First-principles data

- pyrite-type SiN2, (001)-plane biaxial strain: +2.4%: GFN1-xTB (tight binding) strain energy 19.08 meV/atom, ⟨σ∥⟩ (tension positive) 15.64 GPa
- CuAu-ordered copper aluminum diselenide [#115], +1.6% strain along [110], no Poisson relaxation: r2SCAN+D3(BJ) strain energy 1.272 meV/atom, uniaxial stress (tension positive) 1.189 GPa
- PbTe2 [#140], [110]–[001] shear strain: +2.25%: SevenNet-0 (machine-learned potential) strain energy 0.799 meV/atom, shear stress 0.348 GPa
- Cu2TlCsBr3Cl [#1], (001)-plane biaxial strain: +2.4%: GGA-PBEsol strain energy 1.565 meV/atom, ⟨σ∥⟩ (tension positive) 0.297 GPa
- Ba3CaSe4 [P4/mmm], -3% uniaxial strain along [110]: GGA-PBEsol strain energy 9.846 meV/atom, uniaxial stress (tension positive) -3.384 GPa
- SrAl2Te4 [I422], -0.75% biaxial strain in the (001) plane: r²SCAN strain energy 0.608 meV/atom, ⟨σ∥⟩ (tension positive) -0.390 GPa
- L12 NiPt3, [110]–[001] shear strain: +6.75%: MEAM (force field) strain energy 17.54 meV/atom, shear stress 5.932 GPa
- Cu2O [Pn-3m], +1.5% uniaxial strain along [111]: PET-OMAD-S (machine-learned potential) strain energy -0.314 meV/atom, uniaxial stress (tension positive) -0.881 GPa
- BaPbF6 [R-3], +2.25% shear strain between [1-100] and [0001]: GGA-PBEsol strain energy 0.347 meV/atom, shear stress 0.330 GPa
- In3Ga2As4Sb [R3m], +1% biaxial strain in the (0001) plane: GGA-PBEsol strain energy 1.895 meV/atom, ⟨σ∥⟩ (tension positive) 1.097 GPa
- zinc-blende beryllium selenide [#216], (111) plane strained biaxially by +2.4%, remaining dimensions unchanged: GGA-PBEsol strain energy 10.18 meV/atom, ⟨σ∥⟩ (tension positive) 4.442 GPa
- InAgAuPd [#119], (100) plane strained biaxially by -3.6%, remaining dimensions unchanged: SevenNet-0 (machine-learned potential) strain energy 40.53 meV/atom, ⟨σ∥⟩ (tension positive) -11.15 GPa
- lead diselenide [#140], (001)-plane biaxial strain: +0.75%: PET-MAD-S 1.6 (machine-learned potential) strain energy 0.793 meV/atom, ⟨σ∥⟩ (tension positive) 0.620 GPa
- Zn2STe [P-4m2], -1.6% uniaxial strain along [001]: PET-OMAD-S+D3(BJ) (machine-learned potential) strain energy 0.983 meV/atom, uniaxial stress (tension positive) -0.808 GPa
- AgAlS2 [P3m1], +1.5% biaxial strain in the (11-20) plane: GGA-PBEsol strain energy 4.272 meV/atom, ⟨σ∥⟩ (tension positive) 2.574 GPa
- RbLiCdO2 [C2/m], +2% biaxial strain in the (001) plane: r²SCAN strain energy 4.238 meV/atom, ⟨σ∥⟩ (tension positive) 2.045 GPa